{"formula": "α-cristobalite SiO2(101) surface with 4.9 single silanol groups per nm²", "case": "band of the O-H stretch of weakly hydrogen-bonded OH bonded to Si (2 modes per cell) at the reacting site before the step O-SiMe3* + [AlMe2(OiPr)]2 → O-Al2Me3(OiPr)2* + SiMe4 (earlier: SiMe3(NMe2) binds at O-H and loses NMe2 as HNMe2), 1.6 nm² cell", "xc": "r2SCAN+rVV10", "bond length averaged over the stretching bonds [Å]": 0.965, "Cartesian force constant of the bonded pair projected onto the bond axis [eV/Å²]": 48.6, "d(H···O) [Å]": 2.42}